ZnHgMg2Se4 (102) surface in I-42m / r2SCAN+rVV10 / E_vac − E_VBM 6.1 eV
LiBa3Cu5Ag in P21/m / DFT-r2SCAN / atomic volume 25 Å³ per atom
Nb3CeO9 in Pna21 / DFT-r2SCAN / enthalpy of formation -3.1 eV/atom
NbMo3B4 in Cm / DFT-r2SCAN / calculated energy band gap 0.0 eV
NbTa3K4O12 in Amm2 / DFT-r2SCAN / atomic volume 13 Å³ per atom
dibarium ferrite in P21 / r2SCAN+U / density 5.65 g/cm^3 / decomposition energy ΔE_d (compound minus competing phases) 27 meV atom⁻¹
Os4Ho5Ge10 in P4/mbm / DFT-r2SCAN / atomic volume 19 Å³ per atom
TcKO3 in Cmmm / DFT-r2SCAN / K_0 106 GPa
NbIn4Lu15N20 in R3m / DFT-r2SCAN / density 11.08 g/cm^3 / decomposition energy ΔE_d (compound minus competing phases) 53 meV atom⁻¹ / cohesion energy 6.01 eV/atom / total DOS at the Fermi energy 0.10 per eV per atom
Mg8Th6Na2RbP8N6H in I4/mmm / r2SCAN+rVV10 / atomic volume 20 Å³ per atom
InBeMgLiTe4 in I-4 / derived from HSE06, and from the study of doping limits (r2SCAN+rVV10, against HSE06's band edges) / doping-limit window width 0.84 eV
CdAgRe2Ti3 (010) surface in Cmmm / DFT-r2SCAN / surface energy 1.1 J/m2
In14PdGe6S28 (010) surface in P-1 / DFT-r2SCAN / surface energy 0.3 J/m2
Cs2Sc6S9 in P-31m / DFT-r2SCAN / K_0 51 GPa
MgRaF4 in Cmcm / r2SCAN+rVV10 / K_0 66 GPa
Ni4Co5 in I4/mmm / DFT-r2SCAN / net spin moment 1.3 μ_B/atom